First-principles data

Calculations on Rh substituting for Fe in K2FeC4O4 [Fddd] (1 in 4) with r²SCAN+rVV10 yield an energy of substitution of 2.6 eV. With HSE06, we obtain for Ti2Ni3Si4 [P-3m1] a N(E) within ~0.2 eV of EF of 0.318 states/eV per atom. With LDA, we obtain for Au substituting for Ru in RuN2 [Pnnm] (1 in 8) (remark: doubtful: it includes the strain energy of another functional's geometry) an energy of substitution of 2.9 eV. With MACE-MPA-0 (machine-learned potential), we obtain for a neutral silicon vacancy (V_Si) (6-fold site) in Sc₃Si₅ [P31m] (in the scandium-rich limit, using a cell of 24 atoms) a defect formation enthalpy ΔHf of -0.4 eV. With optB88-vdW, we obtain for neutral fluorine at an interstitial site (Fᵢ) in Li₂HfBr₆ [P3̄1m] (pure-element reservoirs, 27-atom supercell) (remark: doubtful: it includes the strain energy of another functional's geometry) a defect formation enthalpy ΔHf of -1.5 eV. Calculations on CsCl-type CaHg with r2SCAN yield a N(E) within ~0.4 eV of EF of 0.558 states/eV per atom. Calculations on titanium-site nickel (Ni_Ti) in cubic SrTiO₃ [Pm3̄m] (doped with 25% nickel) with r2SCAN yield a calculated ε(lowest unoccupied) − ε(highest occupied) of 0.696 eV. With vdW-DF3-opt1, we obtain for a neutral yttrium vacancy (V_Y) in YSc₄ [I4/mmm] (supercell of 25 atoms) (remark: doubtful: the result may owe much to the strain of another method's geometry) a N(E) within ~0.4 eV of EF of 1.922 states/eV per atom. Calculations on zirconium-site rhodium (Rh_Zr) in Zr₂Si [I4/mcm] (substitution level 1/16) with HSE06 yield an energy of substitution of 0.8 eV. Calculations on SnGe₃Pb₃C₃ [R3m] with SG4 (remark: doubtful: it includes the strain energy of another functional's geometry) yield a formation energy of 1.0 eV per atom. Calculations on Ag₄Al₃ [I4/mmm] with EAM (force field) yield a cell volume per atom of 17 Å³ per atom. With PET-OMAD-S (machine-learned potential), we obtain for Zr₂NbSi₂ [P4/mbm] a cell volume per atom of 17 Å³ per atom. Calculations on a neutral O vacancy (site 2 of 3) in Ru2O5 [C2/m] (28-atom cell, O-rich) with r²SCAN+D3(BJ)-ATM yield a defect formation enthalpy ΔHf of 2.9 eV. With HSEsol, we obtain for a (101)-oriented surface of SrRuGa [P4/nmm] (thickness t = 15.1 Å) a N(E) within ~0.2 eV of EF of 0.346 states/eV per atom. With AM05, we obtain for a (101̄0)-oriented surface of La₆Co₂Ni [P3̄1m] (thickness t = 11.9 Å) a N(E) within ~0.2 eV of EF of 1.130 states/eV per atom. Calculations on a (001)-oriented surface of Zr₅S₂ [C2/c] (thickness t = 6.4 Å) with LDA yield a work function of 3.8 eV.